With HSE06+SOC, we obtain for electrons in the conduction band of Ba$_{3}$InRhO$_{6}$ (space group #167) a S (900 K, doping 1e+18 cm⁻³) of -544 μV K⁻¹, a S (900 K, doping 1e+19 cm⁻³) of -348 μV K⁻¹, a S (900 K, doping 1e+20 cm⁻³) of -167 μV K⁻¹ and a S (900 K, doping 1e+21 cm⁻³) of -35 μV K⁻¹.
With r2SCAN+SOC, we obtain for holes in KZn(CO3)F (space group P-6c2) a S (900 K, doping 1e+18 cm⁻³) of 835 μV K⁻¹, a S (900 K, doping 1e+19 cm⁻³) of 637 μV K⁻¹, a S (900 K, doping 1e+20 cm⁻³) of 438 μV K⁻¹ and a S (900 K, doping 1e+21 cm⁻³) of 243 μV K⁻¹.
Calculations on electrons in the conduction band of MgSn(SO$_{4}$)$_{2}$ (space group #12) with r2SCAN+SOC yield a S (900 K, doping 1e+18 cm⁻³) of -761 μV K⁻¹, a S (900 K, doping 1e+19 cm⁻³) of -563 μV K⁻¹, a S (900 K, doping 1e+20 cm⁻³) of -365 μV K⁻¹ and a S (900 K, doping 1e+21 cm⁻³) of -169 μV K⁻¹.
Calculations on holes in AlTaS$_{4}$ (space group #10) with r2SCAN+SOC (remark: The undoped crystal's own electrons and holes change the coefficient by 10 μV/K or more up to 10¹⁸ per cm³ at 300 K, up to 10²⁰ at 600 K and up to 10²⁰ at 900 K, and the second set's often at heavier doping and lower temperature too. Those values, of which some even have their sign reversed, hang on the gap, and on giving electrons and holes the same relaxation time. r2SCAN usually makes a gap too narrow. HSE06 gives these bands a gap of 0.55 eV) yield a S (900 K, doping 1e+18 cm⁻³) of -85 μV K⁻¹, a S (900 K, doping 1e+19 cm⁻³) of -63 μV K⁻¹, a S (900 K, doping 1e+20 cm⁻³) of 135 μV K⁻¹ and a S (900 K, doping 1e+21 cm⁻³) of 150 μV K⁻¹.
Calculations on holes in Cu$_{2}$MgSiSe$_{2}$S$_{2}$ (space group #5) with HSE06+SOC yield a S (900 K, doping 1e+18 cm⁻³) of 781 μV K⁻¹, a S (900 K, doping 1e+19 cm⁻³) of 583 μV K⁻¹, a S (900 K, doping 1e+20 cm⁻³) of 387 μV K⁻¹ and a S (900 K, doping 1e+21 cm⁻³) of 207 μV K⁻¹.
With HSE06+SOC, we obtain for electrons in the conduction band of NaAlSe$_{2}$ (space group #140) a S (900 K, doping 1e+18 cm⁻³) of -436 μV K⁻¹, a S (900 K, doping 1e+19 cm⁻³) of -244 μV K⁻¹ and a S (900 K, doping 1e+20 cm⁻³) of -92 μV K⁻¹.
Calculations on holes in YBi(AsO$_{4}$)$_{2}$ (space group #119) with r2SCAN+SOC yield a S (900 K, doping 1e+18 cm⁻³) of 702 μV K⁻¹, a S (900 K, doping 1e+19 cm⁻³) of 504 μV K⁻¹, a S (900 K, doping 1e+20 cm⁻³) of 307 μV K⁻¹ and a S (900 K, doping 1e+21 cm⁻³) of 120 μV K⁻¹.
Calculations on electrons in the conduction band of Ba$_{2}$CaS$_{3}$ (space group #164) with r2SCAN+SOC yield a S (900 K, doping 1e+18 cm⁻³) of -646 μV K⁻¹, a S (900 K, doping 1e+19 cm⁻³) of -448 μV K⁻¹, a S (900 K, doping 1e+20 cm⁻³) of -254 μV K⁻¹ and a S (900 K, doping 1e+21 cm⁻³) of -89 μV K⁻¹.
With r2SCAN+SOC, we obtain for holes in PtP$_{2}$O$_{7}$ (space group #14) a S (900 K, doping 1e+18 cm⁻³) of 753 μV K⁻¹, a S (900 K, doping 1e+19 cm⁻³) of 554 μV K⁻¹, a S (900 K, doping 1e+20 cm⁻³) of 356 μV K⁻¹ and a S (900 K, doping 1e+21 cm⁻³) of 157 μV K⁻¹.
With r2SCAN+SOC, we obtain for holes in CdGa$_{4}$Sb$_{4}$Se (space group #160) (remark: The undoped crystal's own electrons and holes change the coefficient by 10 μV/K or more up to 10¹⁸ per cm³ at 600 K and up to 10¹⁹ at 900 K, and the second set's often at heavier doping and lower temperature too. Those values, of which some even have their sign reversed, hang on the gap, and on giving electrons and holes the same relaxation time. r2SCAN usually makes a gap too narrow. HSE06 gives these bands a gap of 0.60 eV) a S (900 K, doping 1e+18 cm⁻³) of -92 μV K⁻¹, a S (900 K, doping 1e+19 cm⁻³) of 231 μV K⁻¹ and a S (900 K, doping 1e+20 cm⁻³) of 146 μV K⁻¹.
Calculations on electrons in the conduction band of Y$_{3}$AsO$_{7}$ (space group #63) with HSE06+SOC yield a S (900 K, doping 1e+18 cm⁻³) of -589 μV K⁻¹, a S (900 K, doping 1e+19 cm⁻³) of -392 μV K⁻¹, a S (900 K, doping 1e+20 cm⁻³) of -204 μV K⁻¹ and a S (900 K, doping 1e+21 cm⁻³) of -68 μV K⁻¹.
Calculations on holes in Cu$_{2}$HgSiSeS$_{3}$ (space group #8) with HSE06+SOC yield a S (900 K, doping 1e+18 cm⁻³) of 759 μV K⁻¹, a S (900 K, doping 1e+19 cm⁻³) of 562 μV K⁻¹, a S (900 K, doping 1e+20 cm⁻³) of 367 μV K⁻¹ and a S (900 K, doping 1e+21 cm⁻³) of 190 μV K⁻¹.
Calculations on holes in xenotime HoPO$_{4}$ with HSE06 yield a S (900 K, doping 1e+18 cm⁻³) of 869 μV K⁻¹, a S (900 K, doping 1e+19 cm⁻³) of 671 μV K⁻¹, a S (900 K, doping 1e+20 cm⁻³) of 473 μV K⁻¹ and a S (900 K, doping 1e+21 cm⁻³) of 280 μV K⁻¹.
Calculations on electrons in the conduction band of AgBiZnO$_{4}$ (space group #74) with r2SCAN+SOC (remark: The undoped crystal's own electrons and holes change the coefficient by 10 μV/K or more up to 10²⁰ per cm³ at 300 K, up to 10²⁰ at 600 K and up to 10²⁰ at 900 K, and the second set's often at heavier doping and lower temperature too. Those values hang on the overlap, and on giving electrons and holes the same relaxation time. r2SCAN can close a real gap. HSE06 gives these bands a gap of 0.37 eV) yield a S (900 K, doping 1e+18 cm⁻³) of -69 μV K⁻¹, a S (900 K, doping 1e+19 cm⁻³) of -70 μV K⁻¹, a S (900 K, doping 1e+20 cm⁻³) of -71 μV K⁻¹ and a S (900 K, doping 1e+21 cm⁻³) of -51 μV K⁻¹.
Calculations on holes in LaP$_{7}$ (space group #14) with HSE06+SOC yield a S (900 K, doping 1e+18 cm⁻³) of 732 μV K⁻¹, a S (900 K, doping 1e+19 cm⁻³) of 544 μV K⁻¹, a S (900 K, doping 1e+20 cm⁻³) of 346 μV K⁻¹ and a S (900 K, doping 1e+21 cm⁻³) of 151 μV K⁻¹.
With r2SCAN+SOC, we obtain for electrons in the conduction band of Ba$_{3}$Bi$_{2}$O$_{8}$ (space group #166) a S (900 K, doping 1e+18 cm⁻³) of -523 μV K⁻¹, a S (900 K, doping 1e+19 cm⁻³) of -327 μV K⁻¹ and a S (900 K, doping 1e+20 cm⁻³) of -151 μV K⁻¹.